First-principles data

compound, symmetry, functional, remark, energy of mixing from Pb4CdTe5 and Pb4CdSe5 in the I4/m structure [meV/atom]
Pb4CdTeSe4, I4/m, PET-MAD-S 1.6 (machine-learned potential), doubtful: the cell and its end members may not have kept one structure, 9.103